Task: estimate the r2SCAN+rVV10 result for trigonal ScGaSb₂ (scandium gallium antimonide) (P3m1, #156).
Answer: net magnetic moment 0.0 μB per atom

Task: estimate the r2SCAN+rVV10 result for orthorhombic B₂As (Fddd, #70).
Answer: density 4.19 g/cm³, energy above competing phases 17 meV/atom and cohesive energy 5.37 eV/atom